First-principles data

* BaCoMnOS₂ (space group P2₁/m): DFT-r2SCAN density 4.36 g/cm3, signed distance to the hull of all other phases (positive above) 3 meV/atom, cohesive energy 4.76 eV per atom
* Cs₂PtAs₂ (space group Cmcm): DFT-r2SCAN density 5.57 g/cm3, signed distance to the hull of all other phases (positive above) 5 meV/atom, cohesive energy 3.21 eV per atom
* CuGe2N3 (space group Cmc21): DFT-HSE06 calculated bandgap energy 1.50 eV
* Cs₂CaMgCl₆ (space group Fm3̄m): r2SCAN+rVV10 magnetic moment 0.00 μB per atom